Calculated properties

According to PBEsol on HSE06 geometries, an aluminum–zinc defect pair (Al_Ga–Zn_Ga) in α-gallium nitride (charge 0, spin 1/2, about C1 symmetry, nucleus: Ga with 4 N at 1.93 to 1.96 Å, 1.95 Å from the atom with the most spin, the 3rd highest in isotropic coupling's size of 3 such) has an e²qQ/h for ⁶⁹Ga of 10.3 MHz and a Voronoi spin population of the atom of -0.001 electrons.